{"formula": "Mg₂TaAlB₈", "sg": "P6/mmm, #191", "case": "neutral Mg_Al, supercell of 48 atoms", "xc": "r²SCAN", "mean outward shift of the defect site's first shell of neighbours [Å]": 0.024, "largest shift of a host atom [Å]": 0.035}
{"formula": "NbMoN", "sg": "P3m1, #156", "case": "neutral V_Nb, 27-atom supercell, referenced to the pure elements", "xc": "r²SCAN", "defect formation energy [eV]": 1.2}
{"formula": "vanadium tetraphosphide", "case": "(001) surface slab, t ≈ 8 Å, outermost P atoms replaced with As", "xc": "MGGAC", "computed band gap [eV]": 0.0}
{"formula": "WMo4Si3", "sg": "I4/mcm", "case": "(101) surface, 10.9 Å film", "xc": "r²SCAN", "surface energy [J/m2]": 2.4}